Calculated properties

Task: estimate the rev-vdW-DF2 result for iron monotelluride [P4/nmm] (cell parameters taken from FeSe).
Answer: density of states within about 0.2 eV of the Fermi level 0.690 states/eV per atom, mean Fermi velocity 3.388 10⁵ m/s, spin polarisation near the Fermi level -4.30 %, largest spin moment on one atom 1.884 μB, Drude plasma energy (mean over directions) 4.194 eV and Drude plasma energy (in the basal plane) 4.107 eV

Experiment gives CdO (Fm-3m) a formation enthalpy of -61 kcal/mol (NaCl structure).
Task: estimate the DFT-LDA result for B1 cadmium(II) oxide.
Answer: formation energy -1.25 eV per atom

Task: estimate the mBJ result for GeMg2N4Sn [Pc].
Answer: hole mass (harmonic mean over directions) 0.713 m_e

Q: What does DFT (PBE) give for InLi2Pb [Fm-3m] (remark: doubtful: the k-mesh, or the interpolation on it, may be too coarse)?
A: The density of states within about 0.2 eV of the Fermi level is 0.349 states/eV per atom and the mean Fermi velocity is 11.41 10⁵ m/s.

Task: estimate the DFT (PBE) result for MoO6W [Amm2] ([010], [001] shear strain component = +3.38%).
Answer: energy relative to the unstrained cell 1.852 meV/atom and shear stress 1.210 GPa

Q: What does DFT-LDA give for PbSi5C6 [P3m1] (-2.4% biaxial strain in the (0001) plane)?
A: The volume is 10.7 Å³ per atom.

Task: estimate the DFT (PBE) result for Ag2Ta [I4/mmm] (pressurized to 9 GPa).
Answer: volume 16.6 Å³ per atom

Q: What does DFT (r2SCAN) give for a 2D sheet of hafnium(IV) selenide?
A: The electron affinity is 4.90 eV.

Task: estimate the PET-OMat-S (machine-learned potential) result for AsGa4P3 [Cm].
Answer: formation energy -0.39 eV per atom

Q: What does DFT (PBEsol) give for stannic oxide [C2] (under biaxial strain of +2% in the (001) plane, other dimensions fixed)?
A: The mean distance to the nearest neighbour is 1.951 Å, the shortest distance from O to its first shell of neighbours is 1.940 Å and the longest distance from O to its first shell of neighbours is 1.970 Å.

Q: What does MACE-MPA-0 (machine-learned potential) give for Zn2In2O5 [P63/mmc] (+3% biaxial strain in the (0001) plane)?
A: The energy relative to the unstrained cell is 19.00 meV/atom and the mean in-plane stress, positive in tension is 7.033 GPa.

Q: What does DFT (r2SCAN) give for KScBr4 [Cmmm]?
A: The hole mass (harmonic mean over directions) is 2.646 m_e.

Q: What does DFT (PBEsol) give for Fe2Ni2Pt [R-3m] (cell parameters taken from Fe2CoNi2)?
A: The density of states within about 0.2 eV of the Fermi level is 0.886 states/eV per atom, the spin polarisation near the Fermi level is -18.83 % and the largest spin moment on one atom is 2.448 μB.

Q: What does PBE+D3(BJ) give for GaIn3Se4 [P3m1] (-2% [11-20] uniaxial strain)?
A: The mean electron effective mass is 0.09 electron masses.

Q: What does LAK give for CdHg4InSr2 [R-3m]?
A: The calculated band gap is 0.00 eV.

Q: What does DFT (PBE) give for CaZrPd2Pb [Cmmm] (at 3 GPa)?
A: The calculated band gap is 0.00 eV.